Simulation summary

| crystal | space group | case | functional | remark | result |
|---|---|---|---|---|---|
| solid Co2(C11H28Si4)(CO)6 (C11H28Si4 has SMILES C#C[Si]([Si](C)(C)C)([Si](C)(C)C)[Si](C)(C)C) | - | molecular crystal, space group Pbca, Z = 8 | rev-vdW-DF2 | - | mean Co-C bond length 1.863 Å; mean bridged Co-Co distance 2.457 Å; shortest intermolecular H-H contact 2.22 Å; shortest intermolecular C-H contact 2.81 Å; shortest intermolecular O-C contact 3.17 Å; shortest intermolecular Co-O contact 4.09 Å |
| monoclinic hafnia | P2₁/c | pair made of a substitutional niobium impurity at the hafnium site and interstitial hydrogen, charge +1, spin 1/2, about C1 symmetry, nucleus: Nb with 7 O at 2.05 to 2.20 Å and 1 H at 2.33 Å, part of the defect and with the most spin | PBEsol on HSE06 geometries | - | net spin on the atom (in its Voronoi cell) 0.686 electrons |
| cubic Ag (elemental silver) | Fm3̄m | substitutional bismuth dopant | r2SCAN meta-GGA | not checked against measurements | solution energy (against bulk Bi) 0.54 eV |
| orthorhombic ordered Mg₀.₅Zn₀.₅O | Pmc2₁ | interstitial copper, chemically ordered alloy | G₀W₀@r²SCAN + r²SCAN relaxation energies | a lower state may be missing; less sure for a partly filled d or f shell; an unsure finite-size correction; the host's gap may be too narrow; not converged with the cell's size; not checked against measurements | transition level above valence band (+2/+1) 1.02 eV |